Calculated properties

Task: estimate the ωB97M-V/SMD//B3LYP-D4 result for the B(OH)2-OSi(OH)3 + H3O⁺ acid hydrolysis reaction in water (B-O cleavage, borosilicate glass cluster model) (6 further explicit waters, etchant at 1 mol/L, associative path) (remark: this method missed its lab check; probably too high, as the hydronium must stay beside the bond).
Answer: electronic energy of the product complex relative to the separated reactants -44.9 kJ/mol

Q: What does DD-RSH-CAM give for interstitial F in rhombohedral LaAlO3 [R-3c] (remark: a lower state may be missing; this method missed its lab check)?
A: The highest stable charge is 1 e and the lowest stable charge is -1 e.

Task: estimate the DFT-PBEsol result for the band of the Hf-O stretch of OH bonded to Hf (one mode per cell) at the reacting site before the step O-H* + O-MoO2Cl* → (O)2MoO2* + HCl (earlier: MoO2Cl2 binds at O-H and loses Cl as HCl) on HfO2(-111) (monoclinic, hydroxylated, terminal OH 2.3/nm², bridging OH 2.3/nm²) (1.3 nm² cell) (remark: not checked against measurements; other bonds also changed, which the equation doesn't show).
Answer: infrared intensity (per cell, field normal to the surface) 32 km/mol

Task: estimate the DFT-r2SCAN result for an In atom (bonded to 5 O; 3.24 Å from the defect) at interstitial H (charge -1; as H on metal; nearest metals Zn at 1.7 Å, In at 1.9 Å, In at 3.1 Å, Zn at 3.2 Å and In at 3.2 Å) in amorphous In-Ga-Zn-O (In:Ga:Zn = 4:1:1) (remark: not checked against measurements; a learned potential made the glass; usually not the lowest form at this charge; without the cell's charged background, about 0.2 eV higher per unit of positive charge; with the core hole its sign may differ).
Answer: initial-state In 1s binding-energy shift (relative to its element's mean in the defect-free film) 0.09 eV and initial-state In 1s binding-energy shift (relative to the same atom without the defect) 0.06 eV

Q: What does optB88-vdW//rev-vdW-DF2 give for adsorbed MoO2F2 on Mo(110) with preadsorbed Zn at 14.3 atoms/nm² (1.12 nm² cell) (remark: the same calculation in rev-vdW-DF2 missed its lab check on clean surfaces)?
A: The adsorption energy (negative if bound) is -1.25 eV.

Task: estimate the DFT-PBEsol result for the band of the O-H stretch of OH bonded to Ga (one mode per cell) at the reacting site before the step O-H* + O-Si(SiCl3)Cl2* → (O)2Si(SiCl3)Cl* + HCl (earlier: Si2Cl6 binds at O-H and loses Cl as HCl; SiCl3 = trichlorosilyl) on OH-terminated amorphous InGaZnO4 (6.9 OH nm⁻²) (1.2 nm² cell) (remark: not checked against measurements; one small patch, and a learned potential made the glass; rough, from few k-points).
Answer: infrared intensity (per cell, summed over both in-plane directions) 26 km/mol

Q: What does r²SCAN on r²SCAN+rVV10 geometries give for a surface Pd atom (bonded to H and 9 Pd, and to Si of the adsorbate; 0.1 Å above the adsorbate-free surface's top heavy atom) beside reacted SiH(NMe2)3 (split into C6H18N3Si (on Pd) and H (on Pd)) on pristine Pd(111) (coverage 0.95 per nm²) (remark: other products may be lower)?
A: The Bader charge of Pd (ground state) is -0.32 e and the Bader charge of Pd (with the core hole, counting its charge) is -0.04 e.

Task: estimate the harmonic transition-state theory on rev-vdW-DF2 result for the reaction H2* + Br* → HBr* + H* on Sc/Si-terminated ScSi(010) (axes c < a < b) (remark: this method missed its lab check on barriers; probably too high; no saddle, and the path may rise further).
Answer: log10 of the forward rate constant in s⁻¹ (200 °C, per site at unit coverages) -8.9, log10 of the forward rate constant in s⁻¹ (300 °C, per site at unit coverages) -5.1 and log10 of the forward rate constant in s⁻¹ (400 °C, per site at unit coverages) -2.5

Task: estimate the r²SCAN-D4/SMD//B3LYP-D4 result for Si-N bond breaking in silicon nitride (modeled by the cluster Si(OH)F2-NHSiH3) by an aqueous F⁻/NH4⁺ etchant (3 further explicit waters, etchant at 1 mol/L, its parts already together, associative path) (remark: this method missed its lab check).
Answer: Gibbs energy of the reactant complex relative to the separated reactants (25 °C) 8.5 kJ/mol, Gibbs energy of the first transition state relative to the separated reactants (Si-F forms, 25 °C) 13.8 kJ/mol, Gibbs energy of the first intermediate relative to the separated reactants (adduct, 25 °C) -16.3 kJ/mol, Gibbs energy of the second transition state relative to the separated reactants (2 H transfers, 25 °C) 20.6 kJ/mol, Gibbs energy of the second intermediate relative to the separated reactants (adduct, 25 °C) 6.2 kJ/mol and Gibbs energy of the third intermediate relative to the separated reactants (adduct, 25 °C) 9.8 kJ/mol

Task: estimate the PBEsol ΔSCF on r²SCAN+rVV10 geometries result for a Ga atom (bonded to 3 C, and to N of the surface) of intact adsorbed GaEt3 on Si(100)-(2×1):H,NH2 with one of each on every dimer and all NH2 along the same edge of the row (coverage 0.85 per nm²) (remark: its lab check passed, but had no case like this; its calibration, in a metal, may not carry over).
Answer: core-level Ga 2p3/2 binding energy (from the vacuum level of the adsorbate-free surface, calibrated to one measured line) 1119.87 eV

Q: What does transition-state theory on RPBE with r²SCAN+rVV10's prefactor give for a single Ti atom adsorbed on Ru(0001) at a biaxial strain of −1.5% (remark: not checked against measurements)?
A: The rate per path of hopping in the easiest direction (25 °C) is 4.3e+06 s⁻¹, the rate per path of hopping in the easiest direction (100 °C) is 6.6e+07 s⁻¹, the rate per path of hopping in the easiest direction (250 °C) is 1.5e+09 s⁻¹ and the rate per path of hopping in the easiest direction (400 °C) is 8.4e+09 s⁻¹.

Task: estimate the B3LYP-D4/C-PCM result for aqueous-phase Si(GeH3)(OH)F-GeH3 (before any attack on the bond shown by the dash).
Answer: Si-Ge distance (bond to the leaving group) 2.391 Å

Task: estimate the RPBE//r²SCAN+rVV10 result for the reaction Al(CH3)2* → AlCH3* + CH3* (decomposition of an adsorbed fragment; the group's CH3 moves to a surface In atom that is three or more bonds from its site, and its Al atom bonds to a surface N atom that is two bonds from its site) at two bonded surface atoms (In-H and N-Al(CH3)2) on otherwise adsorbate-free InN(10-10) surface (1.61 nm² cell) (remark: not checked against measurements; the initial surface has a lower form).
Answer: reaction energy -0.44 eV and reaction energy (to the product, at the best site found) -0.74 eV

Q: What does DFT (LDA) give for polar orthorhombic (Pca21) HfO2 with Sr on 3.12% of the cation sites and Ta on 6.25% of the cation sites (stress-free, one quasi-random Hf29Ta2SrO64 cell, uniform polarization reversal with the polar and spacer layers swapping roles) (remark: the same calculation in r2SCAN+rVV10 missed its lab check; another path to the same state is lower; real films switch at far lower fields)?
A: The intrinsic coercive field from the path's steepest slope (forward) is 17.1 MV/cm and the intrinsic coercive field from the path's steepest slope (backward) is 16.8 MV/cm.

Q: What does r²SCAN+rVV10 give for a loss peak (mostly the O-H stretch of weakly hydrogen-bonded OH bonded to Si; the higher in wavenumber of 2 such) in the infrared difference spectrum (after less before, reacting groups only, field normal to the surface, 20 cm-1 line width) of the step O-HfCl3* + Me2NNH2 → O-HfCl2(NHNMe2)* + HCl (earlier: HfCl4 binds at O-H and loses Cl as HCl) on α-cristobalite SiO2(101) with a single-silanol density of 4.9 nm⁻² (1.6 nm² cell) (remark: not checked against measurements; the product may have lower forms)?
A: The infrared intensity lost (per cell, as that of one line of the same height) is 75 km/mol.

Q: What does DFT-PBEsol give for diffusion of the interstitial O along the coincidence interface of Si-terminated NiSi2(111) with Si-terminated 3C-SiC(111) (matched at 9:13 surface cells, rotated by 13.9°, SiC strained by 2.9% and 2.9%) (remark: the same calculation in r2SCAN missed its lab check; an idealized interface)?
A: The segregation energy from the same defect in bulk NiSi2 (negative if bound) is -2.03 eV.

Task: estimate the DFT-HSE06 result for a V_O–H pair near the monoclinic HfO2(001)/amorphous SiO2 heterointerface (2.5 Å into the monoclinic HfO2 from interface 1) (remark: one site in one model; a metastable level; includes a wider rearrangement of the stack; this method missed its lab check).
Answer: transition level above valence band of monoclinic HfO2 (0/-1) 4.41 eV

Q: What does DFT-r2SCAN give for an In atom (bonded to 6 O; 2.78 Å from the defect) at interstitial H (charge +1; as a hydroxyl; nearest metals In at 2.6 Å, In at 2.6 Å, In at 2.6 Å, In at 2.7 Å and In at 2.8 Å) in amorphous form of In2O3 (remark: not checked against measurements; a learned potential made the glass; without the cell's charged background, about 0.2 eV higher per unit of positive charge; with the core hole its sign may differ)?
A: The initial-state In 1s binding-energy shift (relative to its element's mean in the defect-free film) is -0.04 eV and the initial-state In 1s binding-energy shift (relative to the same atom without the defect) is 0.28 eV.

Q: What does r²SCAN on r²SCAN+rVV10 geometries give for a Ga atom (in C4H12GaN2; bonded to 2 N, and to 2 O of the surface) of the adsorbed product of the step O-H* + Ga(NMe2)3 → O-Ga(NMe2)2* + HNMe2 on ZnO(0001) (wurtzite, hydroxylated, 5.6 bridging OH/nm²) (coverage 0.92 per nm²) (remark: the slab has an unscreened polarization field; the product may have lower forms)?
A: The Bader charge of Ga (ground state) is 1.76 e, the Bader charge of Ga (with the core hole, counting its charge) is 2.11 e and the adsorbate's gain of Bader electrons with the core hole (which overstates the charge transfer) is 0.33.

Q: What does rev-vdW-DF2 give for an ordered monolayer of the carboxylic acid C8H8O2 (R-COOH → RCOO* + ½ H2, R = benzyl) on bare Ir(111) (5.24 molecules per nm², 2 per cell) (remark: this kind of calculation missed its lab check)?
A: The monolayer thickness (from the uncoated surface's top atom to the molecules', not counting H) is 7.6 Å.

Q: What does r²SCAN molecular dynamics give for the recoil ejection of O from the surface of aluminum (111) (clean starting surface, added oxygen coverage 7.3 nm⁻²) (kick along the outward normal to the O atom, which has 3 O-Al bonds to the surface and is outermost, 0.83 nm² cell at 0 K, one trajectory after a recoil of 10.56 eV)?
A: The force pulling the O back (at 57.34 fs) is 0.56 eV/Å, the force pulling the O back (at 72.28 fs) is 0.38 eV/Å and the force pulling the O back (at 88.89 fs) is 0.23 eV/Å.

Task: estimate the B3LYP-D4/C-PCM with no outer waters result for the aqueous [TiO(C2H3NO2)(OH)2]²⁻ ion (distorted square pyramidal, singlet, ligand bound by 1 O on N and 1 carbonyl O; ligand, in any protonation state: acetohydroxamate).
Answer: highest harmonic wavenumber 3824 cm-1

Q: What does PBEsol ΔSCF on r²SCAN+rVV10 geometries give for a C atom (bonded to H, O and 2 C) of intact adsorbed iPrOH on bare Pt(111) (coverage 0.94 per nm²)?
A: The core-level C 1s binding energy (from the Fermi level, calibrated to one measured line) is 285.67 eV.

Q: What does HISS give for fluorine substituting for oxygen in amorphous indium gallium zinc oxide (In:Ga:Zn = 3:1:2) (at an O site originally bonded to In at 2.07 Å, In at 2.13 Å, In at 2.15 Å) (remark: a learned potential made the glass; not checked against measurements; one site in one model; includes a lasting rearrangement of the glass)?
A: The Fermi level, counted upwards from the conduction band minimum, at which the ion takes two electrons and parts into a neutral O vacancy and a distant ion (charge +1) is 0.72 eV.

Q: What does optB86b-vdW give for ZrSSe stacked AbC AcB on a SnS2 layer, its Se side down and S side up (Se-Zr-S) (sites lettered from the bottom, anions in capitals, strained to a common lattice) (remark: not checked against measurements)?
A: The valence band maximum relative to the vacuum above is -5.901 eV and the conduction band minimum relative to the vacuum above is -5.417 eV.

Q: What does r²SCAN ΔSCF give for an O atom (of a hydroxyl; neighbours Ga at 1.87 Å (which has 4 O), In at 2.18 Å (6 O); H at 1.028 Å; 1.03 Å from the defect) at interstitial H (charge +1; as a hydroxyl; nearest metals Ga at 2.3 Å, Zn at 2.5 Å, Ga at 2.7 Å, In at 2.7 Å and Ga at 3.0 Å) in amorphous In-Ga-Zn oxide (In:Ga:Zn = 3:2:1) (remark: a learned potential made the glass; without the cell's charged background, about 0.2 eV higher per unit of positive charge)?
A: The core-level O 1s binding-energy shift (relative to its element's mean in the defect-free film) is 1.15 eV.

Q: What does DFT-r2SCAN give for Ca on Ga's site next to Si on Ga's site in β-Ga2O3 [C2/m] (charge 0, on the Ga site with 6 O at 1.94 to 2.07 Å and the Ga site with 4 O at 1.84 to 1.87 Å) (remark: such values missed their lab check)?
A: The initial-state O 1s binding-energy shift from the perfect crystal (one atom 3.4 Å from the defect's centre, the lower in value of 2 sorts there) is -0.83 eV, the initial-state O 1s binding-energy shift from the perfect crystal (one atom 3.4 Å from the defect's centre, the higher in value of 2 sorts there) is -0.54 eV, the initial-state O 1s binding-energy shift from the perfect crystal (one atom 3.8 Å from the defect's centre) is -0.62 eV and the initial-state O 1s binding-energy shift from the perfect crystal (one atom 4.9 Å from the defect's centre) is 0.00 eV.

Task: estimate the r²SCAN+rVV10 on r²SCAN geometries result for an extra Ti atom in organosilicate glass (SiCOH) with CH2 as a quarter of its bridges (charge +3, Fermi level at mid-gap, mean over cells' lowest sites) (remark: not checked against measurements; the glass is a bond-switching model).
Answer: solution energy (against bulk Ti) 5.60 eV and solution energy (against a free Ti atom) 0.72 eV

Task: estimate the r²SCAN+rVV10 result for an O atom (in ClMoO2; bonded to Mo, and to 2 Cu of the surface) of the adsorbed product of the step MoO2Cl2 → MoO2Cl* + Cl* on pristine Cu(110) (coverage 0.93 per nm²) (remark: not fully relaxed in its magnetic state; the product may have lower forms).
Answer: bond length O-Mo 1.81 Å, shortest bond length O-Cu (to the surface) 2.02 Å, longest bond length O-Cu (to the surface) 2.05 Å and height above the adsorbate-free surface's top heavy atom 1.6 Å

Q: What does rev-vdW-DF2 give for the sublimation 1/2 Al2(C11H23NO3)2(Me)2(s) → AlC12H26NO3(g) (C11H23NO3 has SMILES COCCN(CC(C)(C)[O-])CC(C)(C)[O-]) (molecular crystal, space group P-1, 1 formula unit per primitive cell) (remark: this method missed its lab check on differences between like compounds; probably too high, as the crystal has no thermal expansion or disorder)?
A: The sublimation entropy at 298 K and 1 bar is 262 J/(mol K).

Task: estimate the DFT-r2SCAN result for an O atom (bonded to 2 In and 1 Ga; 3.12 Å from the defect) at an O vacancy holding one H (charge +1; as H on metal; the missing O was bonded to 3 In and 1 Ga; nearest metals In at 2.5 Å, In at 2.5 Å, In at 2.7 Å, Ga at 2.7 Å and In at 3.0 Å) in non-crystalline In-Ga oxide of metal composition In:Ga = 1:1 (remark: such values missed their lab check; a learned potential made the glass; includes a lasting rearrangement of the glass; the sign means little, as η is near 1).
Answer: quadrupole coupling C_Q of ¹⁷O 4.28 MHz and field-gradient asymmetry η 0.96

Q: What does binary-encounter-Bethe (BEB) theory on G0W0 levels//ωB97X-D3(BJ) give for gaseous MoCl4(PMe3) (name: tetrachloro(trimethylphosphine)molybdenum) (remark: not checked against measurements)?
A: The peak total electron-impact ionization cross section is 32.6 Å² and the electron energy at the peak of the ionization cross section is 68 eV.